TaNbN [Cm] / PET-OMAD-S (machine-learned potential) / average volume per atom: 13.2 Å³/atom
hafnium titanium nitride HfTi4N5 [Immm, no. 71], 16 GPa / PBE / average volume per atom: 9.6 Å³/atom
Rh-Cu-Al compound RhCu2Al6 [C2/m, no. 12], 15 GPa / PBE / average volume per atom: 14.8 Å³/atom
Ge7Si3 [R3m, no. 160], 2 GPa / LDA / average volume per atom: 20.6 Å³/atom